formula & space group & case & method & mean atomic volume [Å³/atom] \\
\hline
2H-YCuO2 & - & +1.6% biaxial strain in the (10-10) plane & PBEsol & 15.3 \\
Fe6SiGe2 & P-62m & - & PBEsol & 11.7 \\
Be2MgCdSe4 & I-4 & - & r2SCAN+rVV10+SOC & 21.5 \\
Sn3CGe2 & I-4m2 & - & LDA & 22.7 \\
MgCd2Te3 & P3m1 & - & LDA & 32.4 \\
LaSc2Ga3 & P4/mmm & -1.6% biaxial strain in the (001) plane & PBEsol & 20.1 \\
NbMo6 & R-3m & - & HSE06 & 15.7 \\
GaAlP2 & P-4m2 & +1% biaxial strain in the (001) plane & PET-OMAD-S (machine-learned potential) & 20.5 \\